{"formula": "second transition state (TS2) for breaking the Si-N bond of the Si3N4 model cluster SiF3-NHSiH3 with H3PO4 in water", "case": "4 further explicit waters, etchant at 1 mol/L, associative path; at this point: H transfer", "xc": "ωB97M-V/SMD//B3LYP-D4", "Si-N Wiberg bond order (bond to the leaving group)": 0.63, "intrinsic atomic orbital charge on the central Si [e]": 1.99, "intrinsic atomic orbital charge on the leaving N [e]": -1.07}